Crystal  Space group  Functional  E_surf [J/m^2]
tetragonal LiAgGa₂Te₄(102) surface  I4̄, No. 82  r²SCAN+rVV10  0.5
tetragonal Mg₃Zn₁₂GeTe₁₆(116) surface  I4̄m2, No. 119  r2SCAN  0.4
orthorhombic CrFe₄(100) surface  Fmmm, No. 69  r2SCAN  2.3
cubic SnGe(111) surface  F4̄3m, No. 216  r2SCAN  1.0